Calculated properties

| formula | method | remark | result |
|---|---|---|---|
| amorphous In0.61Ge0.25Zr0.14O1.695 | r²SCAN+rVV10 | a learned potential made the glass; this method failed its lab check; its conductivities tend to be low | vibrational thermal conductivity at 600 K in the Allen–Feldman model 0.857 W/m·K |
| amorphous Hf0.38Zr0.29La0.21Al0.12O1.835 | r²SCAN+rVV10 | a learned potential made the glass; this method failed its lab check; its conductivities tend to be low | vibrational thermal conductivity at 600 K in the Allen–Feldman model 0.950 W/m·K |
| amorphous Ge13Sb8Te79 | r²SCAN+rVV10 | a learned potential made the glass; this method failed its lab check; its conductivities tend to be low | vibrational thermal conductivity at 600 K in the Allen–Feldman model 0.137 W/m·K |
| amorphous Ta0.72Si0.21Ti0.07O2.36 | r²SCAN+rVV10 | a learned potential made the glass; this method failed its lab check; its conductivities tend to be low | vibrational thermal conductivity at 600 K in the Allen–Feldman model 0.740 W/m·K |
| amorphous Ga6Ge25Sb14Se55 | r²SCAN+rVV10 | a learned potential made the glass; this method failed its lab check; its conductivities tend to be low | vibrational thermal conductivity at 100 K in the Allen–Feldman model 0.158 W/m·K; vibrational thermal conductivity at 150 K in the Allen–Feldman model 0.169 W/m·K; vibrational thermal conductivity at 200 K in the Allen–Feldman model 0.173 W/m·K; vibrational thermal conductivity at 250 K in the Allen–Feldman model 0.175 W/m·K; vibrational thermal conductivity at 400 K in the Allen–Feldman model 0.178 W/m·K; vibrational thermal conductivity at 500 K in the Allen–Feldman model 0.179 W/m·K |
| amorphous Ta0.86Nb0.14O2.5 | r²SCAN+rVV10 | a learned potential made the glass; this method failed its lab check; its conductivities tend to be low | vibrational thermal conductivity at 600 K in the Allen–Feldman model 0.809 W/m·K |
| amorphous Ge39Si11S50 | r²SCAN+rVV10 | a learned potential made the glass; this method failed its lab check; its conductivities tend to be low | vibrational thermal conductivity at 100 K in the Allen–Feldman model 0.197 W/m·K; vibrational thermal conductivity at 150 K in the Allen–Feldman model 0.220 W/m·K; vibrational thermal conductivity at 200 K in the Allen–Feldman model 0.231 W/m·K; vibrational thermal conductivity at 250 K in the Allen–Feldman model 0.236 W/m·K; vibrational thermal conductivity at 400 K in the Allen–Feldman model 0.244 W/m·K; vibrational thermal conductivity at 500 K in the Allen–Feldman model 0.246 W/m·K |
| amorphous Hf0.85Mg0.1La0.05O1.875 | r²SCAN+rVV10 | a learned potential made the glass; this method failed its lab check; its conductivities tend to be low | vibrational thermal conductivity at 600 K in the Allen–Feldman model 0.992 W/m·K |
| amorphous Al55Si45 oxynitride with 6% N | r²SCAN+rVV10 | a learned potential made the glass; this method failed its lab check; its conductivities tend to be low | vibrational thermal conductivity at 100 K in the Allen–Feldman model 0.478 W/m·K; vibrational thermal conductivity at 150 K in the Allen–Feldman model 0.709 W/m·K; vibrational thermal conductivity at 200 K in the Allen–Feldman model 0.879 W/m·K; vibrational thermal conductivity at 250 K in the Allen–Feldman model 1.00 W/m·K; vibrational thermal conductivity at 400 K in the Allen–Feldman model 1.22 W/m·K; vibrational thermal conductivity at 500 K in the Allen–Feldman model 1.29 W/m·K |
| amorphous Se95Sn5 | r²SCAN+rVV10 | a learned potential made the glass; this method failed its lab check; its conductivities tend to be low | vibrational thermal conductivity at 600 K in the Allen–Feldman model 0.130 W/m·K |
| amorphous Ge50Si11Sb9S30 | r²SCAN+rVV10 | a learned potential made the glass; this method failed its lab check; its conductivities tend to be low | vibrational thermal conductivity at 100 K in the Allen–Feldman model 0.199 W/m·K; vibrational thermal conductivity at 150 K in the Allen–Feldman model 0.220 W/m·K; vibrational thermal conductivity at 200 K in the Allen–Feldman model 0.230 W/m·K; vibrational thermal conductivity at 250 K in the Allen–Feldman model 0.234 W/m·K; vibrational thermal conductivity at 400 K in the Allen–Feldman model 0.240 W/m·K; vibrational thermal conductivity at 500 K in the Allen–Feldman model 0.242 W/m·K |
| amorphous As25Ge41Se34 | r²SCAN+rVV10 | a learned potential made the glass; this method failed its lab check; its conductivities tend to be low | vibrational thermal conductivity at 100 K in the Allen–Feldman model 0.181 W/m·K; vibrational thermal conductivity at 150 K in the Allen–Feldman model 0.196 W/m·K; vibrational thermal conductivity at 200 K in the Allen–Feldman model 0.202 W/m·K; vibrational thermal conductivity at 250 K in the Allen–Feldman model 0.205 W/m·K; vibrational thermal conductivity at 400 K in the Allen–Feldman model 0.208 W/m·K; vibrational thermal conductivity at 500 K in the Allen–Feldman model 0.209 W/m·K |